DFT results

Ti5Pt6Cu (space group Immm) / DFT-r2SCAN / maximum integrated spin magnetization within an atomic sphere: 0.70 Bohr magnetons
monoclinic AgGa2Sn (space group C2/c, monoclinic) / DFT-r2SCAN / formation energy from the elements: 0.12 eV per atom
orthorhombic Pt14CuGe (space group Cmmm, orthorhombic) / DFT-r2SCAN / absolute value of the nuclear quadrupole coupling constant of germanium: 25.2 MHz / max. NQR freq. (Ge): 3.98 MHz
Sr8Fe2Ru2O13 (space group C2/m) / r²SCAN with spin–orbit coupling / Fe orbital magnetic moment (spin quantization axis along b): 0.018 Bohr magnetons / Ru orbital magnetic moment (spin quantization axis along b): 0.111 Bohr magnetons / orbital magnetic moment of iron with spins along [1 0 −0.82]: 0.016 Bohr magnetons / orbital magnetic moment of ruthenium with spins along [1 0 −0.82]: 0.016 Bohr magnetons